First-principles data

When F on C's site in 3C-SiC (F-43m) (3C polytype, charge +2, spin 1/2, about C3v symmetry) is calculated with r2SCAN on HSE06 geometries (remark: probably depends on the cell's size), the spin population summed over all C atoms is 0.18 electrons, the spin population summed over all F atoms is 0.05 electrons and the spin population summed over all Si atoms is 0.78 electrons.
When the reaction O-H* + SiMe2(nOct)(NMe2) → O-SiMe2(nOct)* + HNMe2 (SiMe2(nOct)(NMe2) = (dimethylamino)dimethyl(octyl)silane) on methylated amorphous SiO2 with 2.8 × 10¹⁴ Si-CH3/cm² and 1.4 × 10¹⁴ OH/cm² (SiOCH model) (surface cell area 2.90 nm², p = 10 Pa) is calculated with transition-state theory on optB88-vdW//r2SCAN+rVV10 (remark: not checked against measurements; one patch of a glass that a learned potential made; the slab may have a lower form), the log10 k_des (k_des in s⁻¹) for the gaseous product at 250 °C is 12.1.
We ran harmonic transition-state theory on optB88-vdW//rev-vdW-DF2 on CHF2* → CF2* + H* on Ir(211) (remark: the same calculation in rev-vdW-DF2 missed its lab check on barriers; the saddle is mainly another motion than the bond's breaking) and found that its base-10 logarithm of the forward reaction rate constant in s⁻¹ at 200 °C is 10.1, its base-10 logarithm of the forward reaction rate constant in s⁻¹ at 300 °C is 10.5, its base-10 logarithm of the forward reaction rate constant in s⁻¹ at 400 °C is 10.8 and its log10(k_rev/s⁻¹) at 300 °C, per site at unit coverages is 3.9.
When the reaction MoCl5 → MoCl4* + Cl* at a full inhibitor layer of bis(dimethylamino)dimethylsilane (bound by SiMe2(NMe2)2 + H* → SiC4H12N* + C2H7N; 1.9 per nm²) on amorphous-like RuO2 layer on Ru(0001) with 3.8 surface OH per nm² (modelling Ru's native oxide) (surface cell area 1.57 nm², p = 10 Pa) is calculated with transition-state theory on r2SCAN+rVV10 (remark: not checked against measurements; from a constrained structure, not a true saddle; one patch of a glass that a learned potential made; other bonds change too; with estimated vibrations), the base-10 logarithm of the reverse rate coefficient in s⁻¹ at 400 °C is 10.2.
We ran PBEsol on rutile TiO2 with 1 Mg for Ti and 1 O vacancy in 8 formula units (lowest arrangement found, (001) film at +2% biaxial strain, space group P1, the ideal rutile cell's axes a ≤ b, single domain at 0 K and fixed strain) (remark: the same calculation in r2SCAN+rVV10 missed its lab check; functionals disagree on whether it's polar; the cell is polar, so this may be a frozen ferroelectric's response; undoped rutile TiO2 comes out much too soft) and found that its effective dielectric constant perpendicular to the film plane over a ±1 MV/cm field range is 144, its change in out-of-plane polarization from 0 to 1 MV/cm, for the stiffer sign of the field is 10.39 μC/cm2 and its energy density ∫E dP on charging to 1 MV/cm in the stiffer of the two out-of-plane directions is 4.60 J/cm³.
We ran HSE06 (relaxed in HSE06) on N_O in a-InGaZnO4 (O site originally coordinated by Ga (1.84 Å), Zn (1.96 Å) and In (2.19 Å)) (remark: a learned potential made the glass; not checked against measurements, and a related check on crystals missed; the RPA puts such levels lower in energy; one site in one model; includes a lasting rearrangement of the glass) and found that its (1+/1−) defect level below the bottom of the conduction band is 0.85 eV.
When an inhibitor layer of (dimethylamino)trimethylsilane (bound by SiMe3(NMe2) + H* → SiC3H9* + C2H7N) on monoclinic ZrO2(-111), hydroxylated (4.5 bridging OH per nm²) (A = 1.33 nm², θ = 0.8 molecules nm⁻²) is calculated with r2SCAN+rVV10, the mean Si–O bond distance between adsorbate and surface is 1.63 Å, the mean net Bader charge of the largest adsorbed fragment per molecule is 0.83 e and the dipole moment change per cell with respect to the uninhibited surface (positive end outward = positive) is 0.17 e Å.
When a Ga atom (bonded to 4 O at 1.86 to 1.88 Å) in amorphous Ga2O3 (defect-free, quenched sample 1) is calculated with LAK on r2SCAN geometries (remark: such values missed their lab check; a learned potential made the glass), the C_Q (e²qQ/h) of ⁷¹Ga is 18.9 MHz.
When the reaction C5H7O2* + H2O → Hacac + OH* at a full inhibitor layer of acetylacetone (enol) (bound by Hacac + OH* → C5H7O2* + H2O; 2.8 per nm²) on wurtzite CoO(0001) with 5.7 bridging OH per nm² (a model of cobalt's native oxide) (1.40 nm² cell) is calculated with HSE06-D3(BJ)//r2SCAN+rVV10 (remark: r2SCAN+rVV10 missed its lab check on layers' densities and losses; a higher saddle may lie on the way; a lower path may exist; the saddle may be that of another motion), the ETS − E(separated reactants) is 0.69 eV.
We ran r2SCAN on a V_Si center in HfSiO4 (#141) (energetically preferred configuration in each charge state) (remark: a doubtful state; not checked against measurements) and found that its lowest diagonal component of the elastic dipole tensor in its principal axes, for charge state -4 and a Fermi level at the valence band edge (positive if it swells the crystal) is 6.0 eV, its middle of the three eigenvalues of the elastic dipole P, charge state q = -4, Fermi level pinned at the VBM, P > 0 for expansion is 7.0 eV and its elastic dipole tensor, max. principal value (q = -4, EF at VBM, > 0 for expansion) is 21.0 eV.
We ran transition-state theory on r2SCAN+rVV10 on the reaction [C2H3O2]* + AlMe2(OiPr) → Me* + [C2H3O2]AlMe(OiPr)* (AlMe2(OiPr) = isopropoxodimethylaluminium) at a full inhibitor layer of acetic acid (bound by AcOH → C2H3O2* + ½ H2; 6.7 per nm²) on bare (111) face of copper (surface cell area 1.48 nm², p = 10 Pa) (remark: not checked against measurements; from a constrained structure, not a true saddle; with estimated vibrations) and found that its Ea(from adsorbed state, 250 °C) in the Arrhenius rate law is 0.67 eV, its log10(ν / s⁻¹) of the reaction out of the adsorbed state at 250 °C is 13.1, its log10 k_fwd (k_fwd in s⁻¹, adsorbed reactant) at 250 °C is 6.6 and its log10 of the reaction probability at 250 °C is -4.7.
We ran PBEsol on titanium-on-silicon-site plus silicon monovacancy pair in TiSi (#62) (remark: the same calculation in r2SCAN missed its lab check on diffusion in compounds) and found that its effective energy of formation of the defect at 300 °C, stoichiometric crystal is 4.85 eV.
When a 5-layer stack of BN in Ab Ca Ab Ca Ac stacking (stacking notation starts at the bottom, capitals mark anions) is calculated with r2SCAN+rVV10 (remark: not checked against measurements), the binding energy per pair of adjacent layers is 21.50 meV/Å^2, the potential step ΔV (upper minus lower vacuum) is -120.5 mV and the 2D polarization Pz (+z upward, normal to the layers) is -1.067 pC/m.
We ran RPBE ΔSCF on r2SCAN+rVV10 geometries on an N atom (bonded to 2 H and N, and to Ru of the surface; one of 2 alike) of intact adsorbed N2H4 on RuAl(110) (clean surface) (surface concentration Γ = 1.00 nm⁻²) (remark: not checked against measurements) and found that its vacuum-referenced N 1s binding-energy shift (work function of the adsorbate-free surface added) vs. gas-phase N2H4 (N bonded to 2 H and N) is -0.22 eV.
We ran r2SCAN ΔSCF on HSE06 geometries on a Si atom (bonded to 1 O at 1.67 Å and 3 Si at 2.33 to 2.42 Å; 1.0 Å into the Si from the interface) in a stack of SiO2 on Si(111) (remark: atoms' shifts narrowly missed their lab check; one small model of the interface; the frozen core made Si's shifts 12% too large in test molecules) and found that its Si 2p core-level shift with respect to the mean binding energy in the silicon interior is 0.96 eV.
We ran r2SCAN ΔSCF on r2SCAN+rVV10 geometries on a C atom (bonded to 3 H and Si; one of 3 alike) of intact adsorbed SiMe3Cl on bare Si(100), with buckled dimers (p(2×2)) (coverage 0.85 per nm²) (remark: not checked against measurements; at best metastable, as a reacted form is lower) and found that its C 1s core-level shift with respect to C bound to 3 H and Si in gaseous trimethylchlorosilane is -0.28 eV, its initial-state part of the C 1s shift (relative to C bonded to 3 H and Si in gaseous SiMe3Cl) is 1.22 eV and its final-state (screening) part of the C 1s shift (relative to C bonded to 3 H and Si in gaseous SiMe3Cl) is -1.50 eV.
When the isolated neutral Ca–Fe diatomic system (head-on approach along the lowest potential curve found, at the stated c.m. energy) is calculated with scalar-relativistic r2SCAN (remark: not checked against measurements), the apsis of the collision at 1000 eV is 0.4984 Å and the apsis of the collision at 3000 eV is 0.3329 Å.
When a HfO2(001) thin-film capacitor (polar Pca21 phase, NiO2-terminated LaNiO3(001) electrodes, short-circuited) (8 cation planes thick, cubic perovskite LaNiO3 strained to fit the film, abrupt single-domain model, polarization counted from cubic fluorite) is calculated with PBEsol with a finer k-mesh on r2SCAN+rVV10 geometries (remark: the same calculation in r2SCAN+rVV10 missed its lab check; the electrode is strained by up to 6.6%; an electrode reconstructed; a band edge is near the Fermi level in r2SCAN+rVV10, so carriers may spill into the film; includes any change in the interface's bonding), the ΔφBn on switching P from pointing toward the electrode to pointing away from it is 0.18 eV.
We ran r2SCAN on the Mo/Si-terminated (100) surface of A15 Mo3Si with one F adatom per cell (in-plane cell area 95 Å²) (remark: not checked against measurements) and found that its share of surface-reflected electrons that conserve k∥ is 0.79 and its electron interband reflection coefficient is 0.41.
We ran HSE06 on a Rh_Hf center in monoclinic HfO2 (#14) (spin magnetic moments of 0 and 1 μB in charge states -1 and -2, respectively) and found that its (1−/2−) defect level above the top of the valence band is 4.18 eV and its (1−/2−) defect level below the bottom of the conduction band is 1.54 eV.
When the third intermediate in the aqueous cleavage of the Si-Ge bond of SiH2(GeH3)-GeH3 (a cluster model of SiGe) by HF2⁻ with NH4⁺ (3 further explicit waters, etchant at 1 mol/L, its parts already together, associative path; at this point: with the bond broken and a new group on the center) is calculated with ωB97M-V/SMD//B3LYP-D4, the q_IAO(central Si) is 0.98 e and the IAO partial charge of the leaving germanium atom is -0.32 e.
When the gas-phase reaction Y(OH)3 → Y(OH)2 + OH is calculated with ωB97M(2)//PBE0-D3(BJ) (remark: not checked against measurements), the reaction enthalpy for bond cleavage at 298 K is 509.9 kJ mol⁻¹.
When gaseous GaFBr2 is calculated with rev-vdW-DF2//r2SCAN+rVV10 (remark: only r2SCAN+rVV10 has a lab check's verdict), the E_dim per dimer (negative = bound) is -1.37 eV.
When the reaction Si2H6(g) → SiH3* + SiH3* (dissociative adsorption) at the two atoms of one dimer (bare Ge and bare Ge) on otherwise H-covered Ge(001)-2×1 (2.56 nm² cell) is calculated with RPBE//r2SCAN+rVV10 (remark: r2SCAN+rVV10 missed its lab check on barriers), the barrier height referenced to the adsorbed state is 0.62 eV, the saddle-point energy relative to the separated reactants is 0.81 eV, the reverse reaction barrier is 2.00 eV and the ΔE‡_overall, largest rise from any state to a subsequent one is 0.81 eV.
When gaseous Mo(CO)2(CNMe) (name: dicarbonyl(methyl isocyanide)molybdenum) is calculated with ωB97M-V//ωB97X-D3(BJ), the spin multiplicity of the ground state is 1.
We ran B2GP-PLYP-D3(BJ)//ωB97X-D3(BJ) on the gas-phase dissociative electron attachment e⁻ + Ir(hfac)(C2H4) → Ir(C2H4)⁻ + hfac (hfac: hexafluoroacetylacetonato) (remark: not checked against measurements; a ground state's spin is unsure) and found that its thermodynamic threshold energy at 0 K is 3.67 eV.
When the reaction SiBr3Cl* → SiBr2Cl* + Br* on Si-terminated ZrSi2(021) (axes c < a < b) is calculated with harmonic transition-state theory on RPBE//rev-vdW-DF2 (remark: the reactant is unbound in this method, so this means little), the base-10 logarithm of the forward reaction rate constant in s⁻¹ at 200 °C is 9.2, the base-10 logarithm of the forward reaction rate constant in s⁻¹ at 300 °C is 9.9 and the base-10 logarithm of the forward reaction rate constant in s⁻¹ at 400 °C is 10.3.
When gaseous Fe(CO)4 (name: tetracarbonyliron) is calculated with ωB97M-V//ωB97X-D3(BJ) (remark: a ground state's spin is unsure), the spin multiplicity of the ground state is 3.
We ran HSE06 on Cl on O's site in a stack of orthorhombic Hf0.5Zr0.5O2 between TiN(111) electrodes (1.6 Å from the electrode's outer plane at interface 1, at a site bonded to 3 Ti + 1 Zr, 6.3×10¹³ per cm²) (remark: one site in one model; the defect moves or rebonds away from this site; run without spin) and found that its number of electrons transferred from the defect to the electrode (Bader) is 0.48 and its Bader effective charge of the Cl atom (negative = electrons gained) is -0.94 e.
We ran rev-vdW-DF2//r2SCAN+rVV10 on the reaction BH2* + H* → BH* + H2(g) (elimination from an adsorbed fragment; the group's H leaves with the other site's H) at neighbouring atoms of two dimers in one row (Ge-BH2 and Ge-H) on otherwise hydrogen-covered silicon (001)-(2×1) surface (surface cell area 2.36 nm²) (remark: not checked against measurements; the surface rearranged as it relaxed) and found that its energy of reaction to the separated products, best of the sites examined is 0.71 eV.
When TiO2 (rutile) (P1 structure, (101) film constrained to the WO2 lattice, directions refer to the ideal rutile unit cell) is calculated with PBEsol (remark: not checked against measurements; undoped rutile TiO2 comes out much too soft), the average polar displacement of Ti along a is 0.001 Å, the average polar shift of Ti in the b direction is 0.001 Å, the c component of the average Ti polar displacement is 0.003 Å and the formal-charge ionic polarization is 0.7 μC/cm2.
When the reaction O2* → 2 O* on Ru(0001) precovered with 1.3 dmbd per nm² (1.59 nm² cell, dmbd: 2,3-dimethylbutadiene) is calculated with harmonic transition-state theory on r2SCAN+rVV10//rev-vdW-DF2 (remark: the same calculation in rev-vdW-DF2 missed its lab check on clean surfaces' barriers; any barrier to entering the layer is left out), the log10(sr) at 300 °C, with sr the reactive sticking coefficient without blocking by the layer is 0.0.